Simulation summary

the learned potential PET-OMat (on structures that it relaxed and DFT didn't) predicts that monoclinic EuNbO4 (ion: He, by: interstitial) has a MLIP-predicted E_m(He_i) of 1.41 eV and a 3D migration barrier of interstitial He (machine-learning potential) of 2.17 eV.